Calculated properties

Stillinger-Weber (force field) run on ZnCdSeTe in Cm finished: highest Γ-point phonon frequency of the simulation cell = 300.7 cm-1, formation energy referenced to the P3m1 phases of Cd₂SeTe and Zn₂SeTe = 21.82 meV atom⁻¹
PBE+D3 run on KNa3In2Al2 in P-4m2, Tl substituting for In (site 2 of 2), 1 in 8 finished: energy of substitution = 0.08 eV
LDA run on PdAu in Pm-3m, no. 221, (110) facet, 13.7 Å film (remark: doubtful: it includes the strain energy of another functional's geometry) finished: E_surf = 1.84 J m-2
LDA run on TlInI₂, two-dimensional (2D) nanosheet (remark: doubtful) finished: VBM depth below vacuum = 4.91 eV